Calculated properties

crystal, symmetry, case, theory, remark, result
4H-silicon carbide, -, "migration of the N_C–V_C pair, path: the lowest for long-range travel within one plane, charge +2", PBEsol, a rival form or path lies close; the pair may not be bound; not checked against measurements, "pressure derivative of the migration barrier, dE_m/dP 3.4 Å^3"
the gas-phase dissociative electron attachment e⁻ + HfH2 → HfH + H⁻, -, -, CCSD(T)//ωB97X-D3(BJ), not checked against measurements, 0 K thermochemical threshold energy 2.11 eV
the gas-phase dissociative electron attachment e⁻ + Ta(NtBu)Cl3 → TaCl3 + NtBu⁻, -, -, B2GP-PLYP-D3(BJ)//ωB97X-D3(BJ), not checked against measurements; a ground state's spin is unsure, 0 K thermochemical threshold energy 6.40 eV
reaction Al(CH3CH(CH2)CH3)2(Cp)* → Al(CH3CH(CH2)CH3)2* + (Cp)* on Al-terminated Al3Ta(110), -, -, r2SCAN+rVV10//rev-vdW-DF2, this method puts whole depositions too far uphill, "energy change of the surface reaction, each species adsorbed on its own -0.60 eV"
gas-phase negative ion formation via e⁻ + TiCl₄ → TiCl₃⁻ + Cl, -, -, PBE0-D3(BJ)//ωB97X-D3(BJ), not checked against measurements, 0 K thermochemical threshold energy 1.76 eV
two-atom system of uncharged Ca and Sc in free space, -, "energies in the center-of-mass system, collision at zero impact parameter, lowest state found", scalar-relativistic Hartree-Fock, not checked against measurements, minimum interatomic separation R_min in a collision at 1 eV 2.694 angstrom; minimum interatomic separation R_min in a collision at 3 eV 2.195 angstrom; minimum interatomic separation R_min in a collision at 10 eV 1.688 angstrom; minimum interatomic separation R_min in a collision at 30 eV 1.333 angstrom; minimum interatomic separation R_min in a collision at 100 eV 0.979 angstrom; minimum interatomic separation R_min in a collision at 300 eV 0.723 angstrom
gas-phase dissociative electron attachment e⁻ + HfCpH2 → HfCpH + H⁻, -, -, r2SCAN-D4//ωB97X-D3(BJ), not checked against measurements; a ground state's spin is unsure; a structure keeps a stray imaginary mode, 0 K thermochemical threshold energy 2.47 eV
surface reaction CNH_ads → NH_ads + C_ads at the Ni/Si-terminated (111) surface of NiSi, -, -, optB88-vdW//rev-vdW-DF2, the same calculation in rev-vdW-DF2 missed its lab check, "intrinsic activation energy of the surface step, from the adsorbed reactant 1.40 eV"
"amorphous MoO3 with 4.1 OH per nm² (a model of molybdenum's native oxide) versus methylated amorphous SiO2 (a model of SiOCH), with 2.8 Si-CH3 and 1.4 OH per nm²", -, "initial uptake of tricarbonyl(2,3-dimethylbutadiene)ruthenium with no inhibitor, precursor pressure of 10 Pa", transition-state theory on rev-vdW-DF2//r2SCAN+rVV10 (no better than guessing on published processes), "this method missed its lab check on sticking probabilities; first steps on ideal surfaces, not a film's selectivity; one patch of a glass that a learned potential made; the limits are for a further step that takes 1 s or no time; the slab may have a lower form; this approach missed its lab check on selectivity; uptake on SiOCH may be too low; uptake on oxidised Mo is rough", lower limit of log10 of the uptake rate on oxidized Mo over that on SiOCH at 150 °C 5.2; lower limit of log10 of the uptake rate on oxidized Mo over that on SiOCH at 250 °C 3.7; lower limit of log10 of the uptake rate on oxidized Mo over that on SiOCH at 350 °C 3.3; upper limit of the common logarithm of the ratio of the uptake rate on oxidized molybdenum to that on SiOCH at 150 °C 9.7; upper limit of the common logarithm of the ratio of the uptake rate on oxidized molybdenum to that on SiOCH at 250 °C 10.3; upper limit of the common logarithm of the ratio of the uptake rate on oxidized molybdenum to that on SiOCH at 350 °C 9.3
scandium-doped wurtzite AlN (41.7% of cation sites), -, "(0001) film, εxx = εyy = -3%, single SQS cell (Al₂₈Sc₂₀N₄₈), single ferroelectric domain", LDA, not checked against measurements, elastic stiffness constant C11 311 GPa; elastic stiffness constant C12 168 GPa; elastic stiffness constant C13 149 GPa; elastic stiffness constant C33 230 GPa; elastic stiffness constant C44 78 GPa
gaseous ZnCl2(C2H4), -, name: dichloro(ethylene)zinc, ωB97M-V//ωB97X-D3(BJ), not checked against measurements, IP_vert 10.81 eV; vertical electron affinity (VEA) 0.13 eV; AEA 1.25 eV; E(neutral) − E(anion) at the anion's equilibrium geometry 2.41 eV
monoclinic hafnium oxide, -, "F–Al complex (Fᵢ–Al_Hf), charge state -2, at the O site coordinated by 3 Hf at 2.04–2.14 Å", r2SCAN, -, "Bader charge on a single O atom at 3.7 Å from the defect centre, the higher of 2 distinct values there -1.39 e; Bader atomic charge at a single Hf site (distance to defect centre: 3.8 Å) 2.65 e; Bader atomic charge at a single O site (distance to defect centre: 3.9 Å) -1.37 e"
tantalum nitride, "P6̄2m, no. 189", "Cl bound to the Ta vacancy, minimum-energy V_Ta site, Cl neighbors: 1 Ta + 6 N, incl. E_f(V_Ta), μ_Cl from Cl₂(g), μ_Ta from elemental Ta", r2SCAN, not checked against measurements, solution energy without ZPE correction 6.15 eV; dissolution energy including zero-point vibrational energy 6.18 eV
amorphous In-Zn oxide (In:Zn = 1:1), -, "In atom (with a share of the trapped electrons; neighbours O at 2.06, 2.23, 2.24 and 2.26 Å; nearest metal Zn at 2.73 Å; 4.39 Å from the defect) at interstitial H (charge -1; as a hydroxyl; nearest metals Zn at 2.4 Å, Zn at 2.5 Å, In at 2.5 Å, In at 2.6 Å and In at 2.7 Å)", r2SCAN ΔSCF, "not checked against measurements; a learned potential made the glass; it may ionize in a larger cell; metals trap two of the electrons, and in HSE06 such forms are almost never as stable as charge +1; includes a lasting rearrangement of the glass; without the cell's charged background, about 0.2 eV higher per unit of positive charge", XPS chemical shift ΔEb of the In 3d level relative to its mean in the defect-free film -0.49 eV
pristine MgO(100) after adsorption of 17.0 HF/nm², -, "reaction HF(g) → HF(surface, split or whole), A = 1.41 nm² per surface cell", rev-vdW-DF2//r2SCAN+rVV10, "not checked against measurements; a rebuilt layer, which a real surface needn't reach", "avg. reaction energy, zero to current coverage -1.48 eV; mean energy change of the reaction on going from 11.4 nm⁻² to this coverage -1.27 eV"
Al-terminated L12 Al3Sc(100) with one adsorbed C atom per cell, -, lateral cell area of 134 Å², LAK + Boltzmann transport, the same calculation in r2SCAN missed its lab check on pure metals, "1 - p (0 for a specular surface) 0.558; slope of film resistivity versus inverse thickness per surface, thick-film limit 15.00 μΩ cm nm; cross section for diffuse scattering per defect 72.1 Å²; Δ(ρt)/nd with nd in nm⁻² (clean surface as reference) 19.39 μΩ cm nm"
"vacancy-compensated Al-doped Hf₀.₅Zr₀.₅O₂ (monoclinic, P21/c) with 6.25% Al on cation sites and 1.56% vacancies on O sites", -, "lattice-matched to the polar phase's (001) plane under +2% biaxial strain, own minimum-energy orientation, cation disorder from a single Hf₁₅Zr₁₅Al₂O₆₃ SQS", r2SCAN+rVV10, -, effective coordination number of O 3.3; mean bond distance of O to its bonded neighbours 2.111 angstrom
OH⁻ formation from CoO(OH) by gas-phase DEA with loss of neutral CoO, -, -, ωB97M-V//ωB97X-D3(BJ), not checked against measurements, 0 K thermochemical threshold energy 2.10 eV
a-InGaZnO₄, -, "In atom (neighbours O at 2.09, 2.17, 2.17, 2.23 and 2.53 Å; H at 1.86 Å; nearest metal Zn at 3.01 Å; 1.86 Å from the defect) at an O vacancy holding one H (charge +1; as H on metal; the missing O was bonded to 2 In and 1 Zn; nearest metals In at 2.1 Å, In at 2.1 Å, Zn at 2.3 Å, Ga at 2.9 Å and Zn at 3.1 Å)", HSE06 on r2SCAN geometries, "such values missed their lab check, which had only other elements; a learned potential made the glass; the structure isn't a minimum in HSE06", ¹¹⁵In quadrupolar coupling constant C_Q 211 MHz; electric field gradient asymmetry parameter 0.80
amorphous indium gallium zinc oxide with an atomic ratio of In:Ga:Zn = 1:4:1, -, "interstitial H (charge 0; as H on metal; nearest metals Zn at 1.7 Å, Zn at 1.8 Å, Ga at 2.9 Å, Ga at 3.0 Å and In at 3.1 Å)", r2SCAN, not checked against measurements; a learned potential made the glass; the structure isn't a minimum in HSE06; this form is never the stable one in HSE06, "rms width of the whole ESR spectrum from In, Ga and H hyperfine coupling 14.5 mT; standard deviation σ of the entire In, Ga and H hyperfine pattern in ESR after removing the nucleus with the largest contribution 4.9 mT; spin participation number divided by the number of atoms in the cell (N ≈ 170) 0.042"
polar o-phase (Pca21) Hf₀.₅Zr₀.₅O₂ (001) film with 4 layers of metal ions and vacuum on both sides, -, "polar axis [001], Hf planes alternating with Zr planes, adsorbed F⁻ (positive face) and F on O sites (negative face), each at a coverage of 1 per 26 Å²", r2SCAN+rVV10, not checked against measurements; the k-mesh can miss a band edge, "electron affinity (EA) based on the bulk conduction band edge, on the face with positive polarisation charge 2.35 eV; bulk-referenced electron affinity (negative polarization face) 3.36 eV"
"rearranged form of amorphous SiO2 with OH, after replacing 0.7 OH per nm² by Cl", -, "reaction OH(surface) + 1/2 Cl2(g) → Cl(surface) + 1/2 O2(g) + 1/2 H2(g), 1.45 nm² cell", RPBE//r2SCAN+rVV10, not checked against measurements; one patch of a glass that a learned potential made, "avg. reaction energy, zero to current coverage 1.59 eV"
an O vacancy near the interface of amorphous HfO2 on amorphous In3GaZn2O8, -, "0.5 Å into the amorphous In3GaZn2O8 from interface 2, total charge +1, reaction: H in the O vacancy → the vacancy + H on a nearby anion", HISS, one path at one site in one model; not checked against measurements, Ea (forward) 1.68 eV
rutile-phase TiO₂, -, "(111) film clamped to the lattice of SnO2, space group Cc, the ideal rutile cell's axes a ≤ b", r2SCAN+rVV10, "not checked against measurements; the cell is polar, so this may be a frozen ferroelectric's response; undoped rutile TiO2 comes out much too soft", ionic contribution to the polarization based on formal charges 27.5 μC cm⁻²